## YFe₂Ge₂ (I4/mmm)
PET-OMat-S (machine-learned potential) results
remark: doubtful: it relaxed to a cell whose proportions differ from the given one's by over 8%
V/N: 16.2 Å³ per atom

## HfZr₂CrC₄ (P1), P1 ordered phase
HSE03 results
calculated energy band gap: 0.00 eV